{"compound": "Sr₃CaAl₆O₁₃", "space_group": "R3m, no. 160", "method": "SevenNet-l3i5 (machine-learned potential)", "formation energy [eV/atom]": -3.03}
{"compound": "Al₂InGa₂P₅", "space_group": "Imm2, no. 44", "method": "PET-OMAD-S (machine-learned potential)", "formation energy [eV/atom]": -0.42}